First-principles data

Within DFT-r2SCAN, a Zn atom (bonded to 4 O; 3.51 Å from the defect) at interstitial H (charge -1; as H on metal; nearest metals In at 1.8 Å, Ga at 2.7 Å, Zn at 2.8 Å, Ga at 3.1 Å and In at 3.3 Å) in InGaZnO4 (amorphous, low density, 4.75 g/cm³) (remark: such values missed their lab check; a learned potential made the glass; usually not the lowest form at this charge; the sign means little, as η is near 1) is found to have a zinc-67 quadrupolar coupling C_Q of 30.3 MHz and an EFG asymmetry parameter η of 0.93.
The reaction [C2H2N3]* + Ru(tmm)(CO)3 → [C2H2N3]Ru(tmm)(CO)2* + CO (Ru(tmm)(CO)3 = tricarbonyl(trimethylenemethane)ruthenium) at a full inhibitor layer of 1,2,4-triazole (bound by triazole + OH* → C2H2N3* + H2O; 3.4 per nm²), less one molecule per cell, on amorphous SiO2 with 4.1 OH per 100 Å² of surface (1.45 nm² of surface per supercell) was studied in r²SCAN+rVV10 (remark: not checked against measurements; from a constrained structure, not a true saddle; one patch of a glass that a learned potential made; the slab has a lower form), where its ΔE‡ relative to the separated reactants equals 1.28 eV and its activation energy Ea referenced to the adsorbed state equals 1.95 eV.